Simulation summary

Q: What does rVV10 give for a neutral Li interstitial in alpha-stannous sulfide (32 atoms/cell)?
A: The displacement d_max of the most displaced host atom is 0.506 Å.

Task: estimate the DFT-PBEsol result for a neutral B interstitial in FeB-type titanium monosilicide (32 atoms/cell).
Answer: displacement d_max of the most displaced host atom 0.227 Å

Q: What does DFT-r2SCAN give for a neutral Te-on-Ge antisite (site 4 of 4) in Ge₄STe₃ (Pm) (32 atoms/cell)?
A: The displacement d_max of the most displaced host atom is 0.589 Å.

Task: estimate the DFT-PBEsol result for neutral interstitial Zn in Zn₂SSe (P3m1) (36 atoms/cell).
Answer: displacement d_max of the most displaced host atom 0.133 Å

Task: estimate the DFT-PBEsol result for neutral interstitial Rb in rubidium hydride (RbH) (I4/mmm) (biaxially strained by -2% in the (001) plane, cell of 32 atoms).
Answer: displacement d_max of the most displaced host atom 0.657 Å

Task: estimate the DFT-r2SCAN result for a neutral Co interstitial in Co (Fm-3m) (27-atom cell).
Answer: displacement d_max of the most displaced host atom 0.955 Å

Task: estimate the DFT-PBE result for a neutral O interstitial in tetragonal tungsten silicide (I4/mmm) (27 atoms/cell).
Answer: displacement d_max of the most displaced host atom 0.262 Å

Q: What does PBE+D3(BJ) give for a neutral H interstitial in InGaSSe (R3m) (28 atoms/cell)?
A: The displacement d_max of the most displaced host atom is 0.572 Å.

Q: What does DFT-PBE give for a neutral C interstitial in Li₂RhPtGa₄ (R-3m) (32 atoms/cell)?
A: The displacement d_max of the most displaced host atom is 0.584 Å.

Q: What does DFT-PBEsol give for a neutral O interstitial in LaHg₂ (P6/mmm) (biaxially strained by -1% in the (0001) plane, cell of 36 atoms)?
A: The displacement d_max of the most displaced host atom is 0.668 Å.

Q: What does DFT-PBE give for a neutral H interstitial in titanium(IV) oxide (TiO₂) (P3₁21) (27 atoms/cell)?
A: The displacement d_max of the most displaced host atom is 0.726 Å.

Task: estimate the DFT-PBE result for a neutral Li interstitial in TiSiN2O (Cc) (30-atom cell).
Answer: displacement d_max of the most displaced host atom 0.301 Å

Q: What does DFT-PBE give for a neutral Cu interstitial in SiGe (P3m1) (32 atoms/cell)?
A: The displacement d_max of the most displaced host atom is 0.091 Å.

Q: What does DFT-PBE give for a neutral C interstitial in hexagonal iron monogermanide (P6/mmm) (36 atoms/cell)?
A: The displacement d_max of the most displaced host atom is 1.092 Å.

Task: estimate the DFT-PBEsol result for neutral interstitial C in YC₆ (P6₃/mmc) (42 atoms/cell).
Answer: displacement d_max of the most displaced host atom 0.865 Å

Q: What does DFT-r2SCAN give for neutral interstitial O in Sc₂InAlO₆ (R3) (40 atoms/cell)?
A: The displacement d_max of the most displaced host atom is 0.777 Å.